Computed values

vacant O site in amorphous Ga–Zn oxide (Ga:Zn = 1:2), sample size 28 (sites that can act as electron traps), Fermi level at E_C; HISS (remark: a learned potential made the glass; not checked against measurements); fraction of sites with stable charge state 0 100 %